{"formula": "O2 at the mono-H-terminated Ge(111) surface, one H per topmost Ge", "case": "coverage 0.80 per nm², reacted: O2H (with H from the surface, on Ge)", "xc": "r2SCAN+rVV10", "remark": "not checked against measurements; other products may be lower", "reactive adsorption energy from the gas (negative if exothermic) [eV]": -1.56}
{"formula": "InMe3 adsorbed on chlorinated α-Al2O3(0001), with 5.1 terminal Cl and 5.1 bridging OH per nm²", "case": "coverage 0.73 per nm², reacted: split into InC2H6Cl (with Cl from the surface, on Cl) and CH3 (on Al), 1 In-C bond opened", "xc": "HSE06-D3//r2SCAN+rVV10", "remark": "not checked against measurements; other products may be lower", "reactive adsorption energy from the gas (negative if exothermic) [eV]": -1.04}